Computed values

[TASK] V_O with H and F added, near the amorphous HfO2/amorphous In2O3 interface, d_int = 0.6 Å (in a-In2O3, from interface #1) (remark: one site in one model; one charge is only metastable; the glass itself may hold the carrier; its depth differs with its charge; the same calculation in HSE06 missed its lab check): (+2/0) charge transition level above the VBM of amorphous In2O3 = 2.22 eV